Simulation summary

| Compound | Symmetry | Case | Method | Remark | Surface energy σ [J/m²] | experiment |
|---|---|---|---|---|---|---|
| HfZrSe₄(100) surface | I4̄m2 | 7.9 Å thin film | PBEsol | doubtful: the cell's symmetry or starting geometry may have kept it from a lower structure | 0.40 | - |
| α-Ga2O3 | R-3c | (0001) surface, 9.0 Å film | revPBE | doubtful: it includes the strain energy of another functional's geometry | 0.79 | - |
| SnGeO4 | Cmmm | (100) surface, 6.5 Å film | PBEsol | - | 1.00 | - |
| hcp copper(0001) surface | - | 8.3 Å thin film | PET-OMAD-S (machine-learned potential) | - | 1.63 | Cu (Fm-3m): mean surface energy = 1.67 J/m² (near melting point) |
| lautite (CuAsS) | Pnma | (010) facet, 3.8 Å thin film | PBEsol | - | 0.44 | - |
| TiNbRu₄Al₂(112̄0) surface | R3̄m | 10.7 Å thin film | PBE | doubtful: it includes the strain energy of another functional's geometry | 2.42 | - |
| PtNiGeSi | P21/m | (010) surface, 7.2 Å film | PBEsol | doubtful: it includes the strain energy of another functional's geometry | 1.65 | - |
| GeSc2SeTe3 | Imm2 | (010) surface, 8.6 Å film | rVV10 | doubtful: it includes the strain energy of another functional's geometry | 0.44 | - |
| In3NPSb | P3m1 | (11-20) surface, 6.1 Å film | PBEsol | - | 0.43 | - |
| Fe₃CoPdNi(010) surface | Cm | 3.6 Å thin film | PBEsol | - | 2.51 | - |
| rhombohedral Al4C3 | R-3m | (11-20) surface, 6.7 Å film | SevenNet-l3i5 (machine-learned potential) | - | 1.75 | - |
| NiAgCu2 | I-4m2 | (100) surface, 3.7 Å film | PBEsol | - | 1.60 | - |
| Li₇Sn₂(100) surface | Cmmm | 9.7 Å thin film | PBE | - | 0.62 | - |
| TaNb₅N₆(101̄0) surface | P6̄2m | 13.3 Å thin film | RPBE | doubtful: it includes the strain energy of another functional's geometry | 2.80 | - |
| tin antimonide(100) surface | I4̄m2 | 5.9 Å thin film | MACE-MPA-0 (machine-learned potential) | - | 0.24 | - |
| R-niobium(V) oxide(110) surface | - | 11.0 Å thin film | r2SCAN | - | 0.74 | - |
| In₂ScAlN₄(010) surface | Cm | 5.2 Å thin film | PBE | - | 1.40 | - |
| Ga₂NP(112̄0) surface | P3m1 | 3.5 Å thin film | r2SCAN | - | 0.35 | - |
| Ni2GeSi | Pmn21 | (100) surface, 6.8 Å film | MACE-MPA-0 (machine-learned potential) | - | 1.59 | - |
| CeSi | Pnma | (010) surface, 5.8 Å film | PET-OMat-S (machine-learned potential) | - | 0.79 | - |
| gamma-copper iodide(110) surface | - | 14.7 Å thin film | PET-OMAD-S (machine-learned potential) | - | 0.16 | - |
| hcp elemental silver(0001) surface | P6₃/mmc | 21.1 Å thin film | PBE+D3(BJ) | doubtful: it includes the strain energy of another functional's geometry | 1.38 | Ag (Fm-3m): mean surface energy = 1.14 J/m² (crystal-vapour) |
| auricupride (AuCu₃) | - | (111) facet, 6.5 Å thin film | PBE | doubtful: it includes the strain energy of another functional's geometry | 1.07 | - |
| ThCr2Si2-type SrCo₂P₂(101) surface | - | 7.1 Å thin film | WC | doubtful: it includes the strain energy of another functional's geometry | 1.43 | - |